At the rev-vdW-DF2 level, SiH3 on Si-terminated IrSi(011) (cell axes b < a < c) pre-covered with 15.3 Si/nm² (supercell area of 1.57 nm²) (remark: the layer is metastable) shows a sum of net atomic Bader charges over the adsorbate of 0.08 e, a ΔWF on adsorption of -0.10 eV and a highest-frequency harmonic mode of the adsorbate of 2151 cm-1.
According to rev-vdW-DF2, CH3C(CH)(O)O on the (100) surface of iridium has a sum of net atomic Bader charges over the adsorbate of -0.98 e, a work function change upon adsorption at one adsorbate per 1.19 nm² of -0.47 eV and a highest-frequency harmonic mode of the adsorbate of 3044 cm-1.
According to rev-vdW-DF2, C6H6 adsorbed on Si-terminated Mo3Si(110) precovered with 17.7 Si per nm² (1.35 nm² cell) (remark: the search may have missed a lower arrangement of the layer) has a sum of net atomic Bader charges over the adsorbate of -0.02 e, a ΔWF on adsorption of -0.09 eV and a highest-frequency harmonic mode of the adsorbate of 3090 cm-1.
At the rev-vdW-DF2 level, AlH(CH3) adsorbed on the CH2CHCH2-precovered (3.3 nm⁻²), Al/Co-terminated CoAl(110) surface (supercell area of 0.91 nm²) shows a sum of net atomic Bader charges over the adsorbate of 0.61 e, a ΔWF on adsorption of -0.09 eV and a highest-frequency harmonic mode of the adsorbate of 3001 cm-1.